Calculated properties

At the HSE06 level, C interstitial defect in the vicinity of the nitrided SiO₂/4H-SiC{0001} polar-face interface (5.9 Å into the 4H-SiC from interface 1, the Si face, (0001), of 4H-SiC against nitrided SiO2, bonded to 1 C + 2 Si at charge +2, bonded to 1 C + 3 Si at charge -2) (remark: one site in one model; its rebonding leaves an atom further out short of a bond; this method missed its lab check; includes rebonding) shows a fixed-geometry 0 → -1 level above the valence-band edge of 4H-SiC of 3.27 eV, a lattice relaxation energy following the vertical 0 → -1 transition of 0.86 eV, a fixed-geometry -1 → 0 level above the valence-band edge of 4H-SiC of 1.14 eV, a lattice relaxation energy following the vertical -1 → 0 transition of 1.28 eV and a ΔQ (0/-1) of 10.6 amu^½ Å.